Calculated properties

SrLaTi2O6 in I-42m was studied in r2SCAN+U, where its DOS at the Fermi level equals 0.20 per eV per atom.
Ta2Rh2Au in P4/mbm was studied in DFT (r2SCAN), where its DOS at the Fermi level equals 0.69 per eV per atom.